Calculated properties

PBEsol gives Br6CaRbSb (P312, trigonal) (remark: doubtful) a hole effective mass (harmonic mean over directions) of 7.198 m_e.
r²SCAN predicts that BaS3Sn (Cmcm, orthorhombic) (remark: doubtful: the cell is unstable against strain in DFT) has an incompressibility of 59 GPa.
MACE-MPA-0 (machine-learned potential) gives Nb11Ta (Immm, orthorhombic) ((010) biaxial strain, ε∥ = +1%, ε⊥ = 0) an elastic strain energy of 3.998 meV atom⁻¹ and a half-trace of the in-plane stress tensor (compression negative) of 3.373 GPa.
HSE06+D3 gives C26H8F4N4S2 (P21/c) a calculated energy band gap of 0.8 eV.